A Ta atom (bonded to 5 N at 2.06 to 2.38 Å; 2.1 Å from the defect's centre; in the electrode's outer plane) at an O vacancy (1.9 Å into the monoclinic HfO2(001) from the electrode's outer plane) in a stack of TaN(001)/monoclinic HfO$_{2}$(001)/TaN(001) was studied in r2SCAN ΔSCF (remark: atoms' shifts narrowly missed their lab check; one small model of the interface; the stack has a lower, rebuilt form; atoms move off their sites), where its Ta 4f binding-energy shift from gaseous TaF$_{5}$ (Fermi-level reference for the solid, vacuum-level reference for the gas) equals -11.97 eV and its Ta 4f core-level shift relative to the mean binding energy inside the defect-free electrode equals -0.03 eV.

A Ta atom (bonded to 4 O at 1.88 to 2.01 Å and 1 N at 2.15 Å; 2.3 Å into the amorphous Ta2O5 from the electrode's outer plane) in a stack of TiN(001)/a-Ta$_{2}$O$_{5}$/TiN(001) MIM structure was studied in PBEsol ΔSCF on r2SCAN geometries (remark: atoms' shifts narrowly missed their lab check; one small model of the interface; a final state screened by an electron from the metal, up to 1 eV under the poorly screened one; the oxide's binding energies are probably too high), where its Ta 4f binding-energy shift from gaseous TaF$_{5}$ (Fermi-level reference for the solid, vacuum-level reference for the gas) equals -10.31 eV.